Computed values

| Compound | System | Functional | Bader charge of the Pd atom (defect charge +1) [e] | Bader charge of the Pd atom (defect charge 0) [e] | Bader charge of the Pd atom (defect charge -2) [e] |
|---|---|---|---|---|---|
| sinoite (disilicon dinitride oxide) | Pd_i | r2SCAN meta-GGA | 0.50 | 0.02 | -0.94 |